Crystal & Space group & Functional & Energy at which direct absorption first reaches 1 per micrometre [eV] & Calculated offset of the absorption onset above the band gap [eV] & Energy at which direct absorption first reaches 10 per micrometre [eV] & Absorption coefficient at 589 nm from direct transitions [per μm] & Ideal solar conversion efficiency of a 0.5 micron thick PV cell without phonon-assisted absorption [%] \\
\hline
Ba$_6$O$_5$Se & C2/m, no. 12 & r2SCAN shifted to the HSE06 gap & 3.33 & 0.09 & 4.15 & 0.00 & 2.0 \\
LTB & I4$_1$cd, no. 110 & r2SCAN shifted to the HSE06 gap & 8.02 & 0.26 & 8.91 & 0.00 & 0.0 \\
C$_{20}$H$_{10}$F$_2$N$_2$O$_2$ & P$\bar{1}$, no. 2 & r2SCAN+rVV10 shifted to the HSE06 gap & 3.82 & 0.07 & 3.84 & 0.00 & 0.2 \\
C$_3$H$_9$NO$_3$S & P2$_1$2$_1$2$_1$, no. 19 & r2SCAN+rVV10 shifted to the HSE06 gap & 7.88 & 0.25 & 8.64 & 0.00 & 0.0 \\